{"compound": "rhombohedral LaAlO3", "system": "iron atom occupying an aluminum lattice site, net spin 5 μB at charge 0 and 4 μB at charge -1", "method": "DD-r²SCAN", "remark": "such values missed their lab check", "PL band width W(0 K) for electron capture by the 0 state [eV]": 0.54, "photoluminescence linewidth at 0 K for recombination of a valence-band hole with the defect in charge state -1 [eV]": 0.55}
{"compound": "hexagonal La2O3", "space_group": "P-3m1, #164", "system": "antimony atom occupying a lanthanum lattice site, net spin 0 μB at charge +2 and 1 μB at charge +1, in a metastable form at charge +2", "method": "HSE06", "remark": "one charge is never the lowest (negative U); the host also self-traps holes; such values missed their lab check", "photoluminescence linewidth at 0 K for recombination of a valence-band hole with the defect in charge state +1 [eV]": 0.44}